First-principles data

DFT (PBEsol) predicts that HfTiO4 (Pc) (+0.75% uniaxial strain along [001]) has a mean atomic volume of 11 Å³ per atom.
PET-OMat-S (machine-learned potential) predicts that Ru4Co (R-3m) (-1.2% biaxial strain in the (0001) plane) has a mean atomic volume of 13 Å³ per atom.
DFT (PBEsol) predicts that rhombohedral CaMn4O8 (R-3m, No. 166) ((0001) biaxial strain, ε = -0.5%) has a mean atomic volume of 12 Å³ per atom.
SevenNet-l3i5 (machine-learned potential) gives CoWP (Pnma) (+1% biaxial strain in the (001) plane) a mean atomic volume of 12 Å³ per atom.
DFT-LDA predicts that MoRu2Ir2Al4 (P3m1) (+3% uniaxial strain along [0001]) has a mean atomic volume of 17 Å³ per atom.
DFT (PBE) predicts that AgCoAl (I4mm) has a mean atomic volume of 14 Å³ per atom.
DFT (PBE) predicts that rhombohedral CCrHfSi (R3m, No. 160) (P = 6 GPa) has a mean atomic volume of 13 Å³ per atom.
MACE-MPA-0 (machine-learned potential) predicts that BaCa2PbS (P4/mmm) has a mean atomic volume of 36 Å³ per atom.